{"formula": "β-gallium oxide", "sg": "C2/m", "case": "Si–Be complex (Si_Ga–Be_Ga), charge +1, spin 1/2, on the Ga site with 4 O at a mean 1.84 Å and the Ga site with 4 O at a mean 1.84 Å, about Cs symmetry, nucleus: Ga with 4 O at 1.83 to 1.89 Å, 4.37 Å from the atom with the most spin", "xc": "r2SCAN on HSE06 geometries", "remark": "the isotropic part lacks core polarization; in a test radical the isotropic part was over 25% off the all-electron value", "isotropic ⁶⁹Ga hyperfine coupling a [MHz]": -3.58, "axial ⁶⁹Ga hyperfine coupling b (A∥ = a + 2b) [MHz]": 0.20}
{"formula": "bixbyite In2O3", "sg": "Ia-3", "case": "Sn on In's site next to a vacancy of In, on the In site with 6 O neighbours at a mean 2.18 Å and the In site with 6 O neighbours at a mean 2.19 Å, net spin 2 μB at charge +2 and 1 μB at charge +1", "xc": "DD-r2SCAN", "remark": "such values missed their lab check", "relaxation energy (charge +2, from the geometry of charge +1) [eV]": 1.05, "Huang Rhys factor (charge +2, from the geometry of charge +1)": 33, "effective phonon energy (charge +2, along the +2/+1 configuration coordinate) [meV]": 28, "relaxation energy (charge +1, from the geometry of charge +2) [eV]": 1.17, "Huang Rhys factor (charge +1, from the geometry of charge +2)": 33, "effective phonon energy (charge +1, along the +2/+1 configuration coordinate) [meV]": 31}
{"formula": "nickel disilicide (NiSi2)", "sg": "Fm-3m", "case": "Ca at the Si position (Ca_Si), rich limits set by the pure elements or spontaneous vacancies, ignoring other compounds", "xc": "r2SCAN meta-GGA", "remark": "not checked against measurements", "solution energy (Ni-rich, Ca from bulk Ca) [eV]": 1.08, "solution energy (Si-rich, Ca from bulk Ca) [eV]": 1.24}
{"formula": "Zr GB diffusion in fcc Cu (along the Σ3(111)[1-10] STGB)", "xc": "r2SCAN meta-GGA", "remark": "this method missed its lab check", "energy of the substitutional Zr above the most stable state of Zr there [eV]": 0.00, "energy of the pair of substitutional Zr and a vacancy on Cu sites above the most stable state of Zr there [eV]": 0.81}
{"formula": "bare GaN(10-10)", "case": "reaction WF6 → WF5* + F* (dissociative adsorption), 0.99 nm² cell", "xc": "r2SCAN+rVV10", "remark": "this method missed its lab check on barriers; a higher saddle may lie on the way; the saddle covers only a later part of the step", "activation barrier (from the adsorbed state) [eV]": 0.16, "transition-state energy (relative to the separated reactants) [eV]": -2.43}
{"formula": "monoclinic hafnium oxide", "sg": "P2_1/c", "case": "Cu–Al complex (Cu_i–Al_Hf), charge +1, spin 1/2, about C1 symmetry, nucleus: Hf with 7 O at 2.07 to 2.22 Å and 1 Cu at 2.69 Å, 2.69 Å from the atom with the most spin", "xc": "HSE06 hybrid DFT", "remark": "hardly checked against measurements for such a metal; the isotropic part lacks core polarization", "principal ¹⁷⁷Hf hyperfine value (smallest in size) [MHz]": -3.66, "principal ¹⁷⁷Hf hyperfine value (middle in size) [MHz]": -3.97, "principal ¹⁷⁷Hf hyperfine value (largest in size) [MHz]": -4.43}
{"formula": "diamond(111) with complete H termination of the top C atoms, one H each", "case": "ordered monolayer of the alkene C6H12 (C-H* + R-CH=CH2 → C-CH2CH2R*, R = butyl), 4.56 molecules per nm², 1 per cell", "xc": "optB88-vdW on rev-vdW-DF2 geometries", "remark": "not checked against measurements", "reaction energy per molecule (from the uncoated surface and the gas, negative if favourable) [eV]": -0.77}
{"formula": "W(001)/Hf0.5Zr0.5O2/W(001) heterostructure with Hf0.5Zr0.5O2 in the orthorhombic phase", "case": "W atom (bonded to 8 W at 2.51 to 3.32 Å and 2 Hf at 3.04 to 3.53 Å; 2.0 Å from the defect's centre; in the electrode's outer plane that the polarization points towards) at an O vacancy (2.0 Å into the orthorhombic Hf0.5Zr0.5O2 from the electrode's outer plane that the polarization points towards) in a stack", "xc": "PBEsol ΔSCF on r2SCAN geometries", "remark": "atoms' shifts narrowly missed their lab check; one small model of the interface", "core-level W 4f binding-energy shift (relative to the same atom without the defect) [eV]": -0.23, "initial-state part of the W 4f shift (relative to the same atom without the defect) [eV]": -0.23, "final-state (screening) part of the W 4f shift (relative to the same atom without the defect) [eV]": 0.00}
{"formula": "chd(ads) → cyclo[CH2CHCHCHCHCH](ads) + H(ads) on PF3-precovered Rh(111) (3.0 PF3 per nm²)", "case": "1.01 nm² cell, chd: 1,3-cyclohexadiene", "xc": "harmonic transition-state theory on RPBE//rev-vdW-DF2", "remark": "the saddle is mainly another motion than the bond's breaking; may be too fast, as any rise to the separated fragments isn't counted", "log10 of the forward rate constant in s⁻¹ (200 °C)": 8.9, "log10 of the forward rate constant in s⁻¹ (300 °C)": 9.7, "log10 of the forward rate constant in s⁻¹ (400 °C)": 10.3}
{"formula": "amorphous phase of In-Ga-Zn-O with 1:1:4 cation stoichiometry", "case": "Zn atom (neighbours O at 1.96, 1.98 and 1.99 Å; H at 1.64 Å; nearest metal Zn at 2.97 Å; 1.64 Å from the defect) at interstitial H (charge -1; as H on metal; nearest metals Zn at 1.6 Å, Zn at 1.7 Å, Ga at 3.0 Å, Ga at 3.1 Å and Zn at 3.6 Å)", "xc": "HSE06 ΔSCF on r2SCAN geometries", "remark": "not checked against measurements; a learned potential made the glass; usually not the lowest form at this charge; without the cell's charged background, about 0.2 eV higher per unit of positive charge", "core-level Zn 2p binding-energy shift (relative to its element's mean in the defect-free film) [eV]": -0.08}
{"formula": "wurtzite ZnO(0001) capacitor with Ti(0001) electrodes under short-circuit boundary conditions", "case": "8 cation planes thick, hcp Ti strained to fit the film, single domain, planes counted from the interface that the polarization points away from", "xc": "r2SCAN+rVV10", "remark": "not checked against measurements; an electrode reconstructed; an interface reacted", "mean cation Bader charge in cation plane 1 [e]": 0.22, "mean cation Bader charge in cation plane 2 [e]": 1.26, "mean cation Bader charge in cation plane 3 [e]": 1.26, "mean cation Bader charge in cation plane 4 [e]": 1.26, "mean cation Bader charge in cation plane 5 [e]": 1.27, "mean cation Bader charge in cation plane 6 [e]": 1.26}
{"formula": "gas-phase ligand exchange AlH(CH3CH(CH3)O)(CH3) + SiH4 → AlH2(CH3CH(CH3)O) + SiH3CH3", "xc": "ωB97M-V//ωB97X-D3(BJ)", "remark": "not checked against measurements", "activation enthalpy at 298 K (from separated reactants, singlet path) [kJ/mol]": 108.0}
{"formula": "monoclinic zirconia", "sg": "P2_1/c", "case": "Sr at the Zr position (Sr_Zr), net spin 1 μB at charge +1 and 0 μB at charge 0", "xc": "HSE06 hybrid DFT", "remark": "the same atoms are lower as another defect; from an extrapolated curve; such barriers missed their lab check, and real ones can be far lower", "Marcus capture barrier (electron capture at charge +1) [eV]": 1.77}
{"formula": "ZnO (P63mc) with Pb on 1.39% of the Zn sites (5.9×10²⁰ cm⁻³)", "case": "periodic array of neutral dopants, at the undoped r2SCAN lattice, no spin-orbit coupling", "xc": "TASK on r2SCAN geometries", "remark": "not checked against measurements", "dopant scattering potential for electrons (rms matrix element times cell volume, between states 0.40 Å⁻¹ apart and 0.54 eV from the band edge) [eV Å³]": 220}
{"formula": "conversion of [MoOF(OH)3(H2O)]⁻ by HF into [MoOF2(OH)2]⁻ plus 2 H2O in aqueous solution", "xc": "ωB97M-V/SMD//B3LYP-D4 with no outer waters", "remark": "not checked against measurements, and ωB97M-V/SMD's mean absolute error on binding constants is 9.3 log units", "log10 of the equilibrium constant at 25 °C": 9.9, "standard Gibbs energy of reaction at 25 °C [kJ/mol]": -56.4}
{"formula": "bond scission of adsorbed SiBrCH3 that gives SiCH3* and Br* on molybdenum (110)", "xc": "optB88-vdW//rev-vdW-DF2", "remark": "not checked against measurements", "reaction energy (each species adsorbed separately) [eV]": -1.79}
{"formula": "B3-type ZnS with Ca at 25% cation-site occupancy", "case": "stress-free, one quasi-random Zn36Ca12S48 cell", "xc": "HSE06 on r2SCAN+rVV10 geometries", "remark": "not checked against measurements", "energy relative to the wurtzite phase [meV per formula unit]": 29.8}
{"formula": "unpassivated β-Si3N4 (0001) surface", "case": "etch step SF6(g) → F (on 1 Si) + SF5 (on 1 N and 1 Si) (SF6 breaking its S-F bond), 1.50 nm² cell", "xc": "r2SCAN+rVV10", "remark": "the surface is metastable, as it has a lower form", "change in the cell's outward dipole (after the step, with any gaseous product gone, from the surface before the step) [e Å]": 0.14}
{"formula": "indium phosphide (InP)", "case": "H–vacancy complex (H_i–Vac_P), charge +1, spin 1/2, about Cs symmetry, nucleus: P with 4 In at 2.56 Å, 6.54 Å from the atom with the most spin", "xc": "r2SCAN on HSE06 geometries", "remark": "this charge is never the stable one", "net spin on the atom (in its Voronoi cell) [electrons]": 0.014}
{"formula": "amorphous In-Ga-Zn oxide (In:Ga:Zn = 1:3:2)", "case": "metal with a share of the trapped electrons at interstitial H (charge -1; with two electrons trapped on metals)", "xc": "LAK on r2SCAN geometries", "remark": "such values missed their lab check; a learned potential made the glass; some sites include a lasting rearrangement of the glass; most sites are probably less stable than at charge +1", "size of the quadrupole coupling C_Q of ⁶⁷Zn (mean over 6 sites where that is Zn) [MHz]": 23.0, "size of the quadrupole coupling C_Q of ⁶⁷Zn (lowest of 6 sites where that is Zn) [MHz]": 16.4, "size of the quadrupole coupling C_Q of ⁶⁷Zn (highest of 6 sites where that is Zn) [MHz]": 35.9, "scatter (1σ) of the size of the quadrupole coupling C_Q of ⁶⁷Zn (over 6 sites where that is Zn) [MHz]": 7.3, "size of the quadrupole coupling C_Q of ⁷¹Ga (mean over 20 sites where that is Ga) [MHz]": 24.0, "size of the quadrupole coupling C_Q of ⁷¹Ga (lowest of 20 sites where that is Ga) [MHz]": 12.6}
{"formula": "Si-site W at the coincidence heterointerface of CoSi2(111) (Si termination) with TaN(0001) (WC prototype, N termination)", "case": "one solute atom per 0.86 nm², matched at 7:12 surface cells, rotated by 10.9°, TaN strained by -2.2% and -2.2%", "xc": "r2SCAN meta-GGA", "remark": "not checked against measurements; an idealized interface, with no sites tried inside the TaN; a lower structure may exist; the clean interface may be only metastable; the conductor would break within itself first; the fracture surfaces are metastable", "free-surface segregation energy from a substitutional site in bulk CoSi2 (negative if bound) (solute on the CoSi2 fracture surface) [eV]": -0.32}
{"formula": "hydroxylated MgO(111), with 13.1 bridging OH per nm²", "case": "reaction O-H* + SiH3(NiPr2) → O-SiH3* + HNiPr2 (first ligand exchange), 0.91 nm² cell", "xc": "r2SCAN+rVV10", "length of the new Si-O bond in the product [Å]": 1.60}
{"formula": "m-HfO2(010) between two Mo(110) contacts (5.6 extra O/nm²)", "case": "O atom (bonded to 3 Hf at 2.09 to 2.16 Å and 1 Ti at 2.32 Å; bonded to the added Ti; 4.3 Å into the monoclinic HfO2(010) from the electrode's outer plane) at Ti on Hf's site (3.2 Å into the monoclinic HfO2(010) from the electrode's outer plane) in a stack", "xc": "PBEsol ΔSCF on r2SCAN geometries", "remark": "atoms' shifts narrowly missed their lab check; one small model of the interface", "core-level O 1s binding-energy shift (relative to the same atom without the defect) [eV]": -0.30, "initial-state part of the O 1s shift (relative to the same atom without the defect) [eV]": -0.14, "final-state (screening) part of the O 1s shift (relative to the same atom without the defect) [eV]": -0.16}
{"formula": "Ta", "sg": "P42/mnm", "case": "H migration by the interstitial mechanism, at the highest saddle for diffusion along [001], H next to 3 Ta", "xc": "r2SCAN meta-GGA", "vibrational energy ħω of H in the fixed host (lower of two modes across the path) [meV]": 195, "vibrational energy ħω of H in the fixed host (higher of two modes across the path) [meV]": 228}